{"compound": "Bi₃Sc₈SbS₄", "space_group": "Fmm2, No. 42", "method": "r²SCAN+SOC", "remark": "doubtful: it includes the strain energy of another functional's geometry", "ΔH_mix relative to Sc₂SbS (Pmmn) and Sc₂BiS (Pmmn) [meV/atom]": 1.492}